{"compound": "bare, unpassivated (100) MgO", "system": "surface Mg atom (bonded to 5 O, and to O of the adsorbate; 0.2 Å above the adsorbate-free surface's top heavy atom; one of 2 alike) beside intact adsorbed HCOOH, coverage 0.71 per nm²", "method": "r2SCAN+rVV10", "remark": "at best metastable, as a reacted form is lower", "shortest bond length Mg-O [Å]": 2.02, "longest bond length Mg-O [Å]": 2.34, "bond length Mg-O (to the adsorbate) [Å]": 2.03}